Simulation summary

W8SiGe3 (P422) by r²SCAN -> density of states within about 0.4 eV of the Fermi energy 0.610 states/eV per atom